Calculated properties

Compound, Space group, Method, Remark, net magnetic moment μ [μ_B/atom]
orthorhombic Sc₃OsO, "Cmcm, no. 63", r²SCAN, -, 0.00
monoclinic Tb₁₈YOs₃₅Si₃₆, "C2, no. 5", r²SCAN, 4f moments left out, 0.00
TiV2O4, P-1, r²SCAN+U+rVV10, -, 0.00
tetragonal SrRh₂Sb₂, "P4/nmm, no. 129", r²SCAN+rVV10, the magnetic order is undecided, 0.00
cubic Hf₃InC, "Pm3̄m, no. 221", r²SCAN, -, 0.00
tetragonal Fe₂CoAl, "P4/nmm, no. 129", r²SCAN, -, 1.56
rhombohedral SrZn(CO₃)₂, "R3̄, no. 148", r²SCAN, -, 0.00
BaAuGa, P63/mmc, r²SCAN, -, 0.00
tetragonal NdNi₂Sb₂, "P4/nmm, no. 129", r²SCAN, 4f moments left out, 0.00
monoclinic Zr₃Te₂S₄, "C2/m, no. 12", HSE, -, 0.00
tetragonal Ag₂HgSiSe₄, "I4̄2m, no. 121", HSE06+D3, -, 0.00
TaPd6In, P4/mmm, r²SCAN, -, 0.00
SrSi7N10, Pc, PBE0, -, 0.00
TaFePt6, P4/mmm, r²SCAN, -, 0.00
tetragonal LiTlTe₂, "I4̄2d, no. 122", r²SCAN+rVV10, -, 0.00
rhombohedral BiSc₃Te₂, "R3̄m, no. 166", r²SCAN+rVV10, -, 0.00
tetragonal Sc₂TcSi₂, "P4/mbm, no. 127", r²SCAN, -, 0.00
delafossite CuCoO₂, -, r²SCAN, -, 0.00
triclinic MnZr₇(P₂O₇)₈, "P1̄, no. 2", PBE0, the magnetic order is undecided, 0.04
monoclinic KBi₅Nb₄O₁₈, "Cm, no. 8", r²SCAN, -, 0.00
orthorhombic Ag₂MgGaF₇, "Imma, no. 74", r²SCAN, -, 0.00
monoclinic HfTi₂O₆, "C2/m, no. 12", r²SCAN, -, 0.00
Yb2Te5O13, P-1, r²SCAN, the magnetic order is undecided, 0.00
ScNi4In, F-43m, r²SCAN, -, 0.00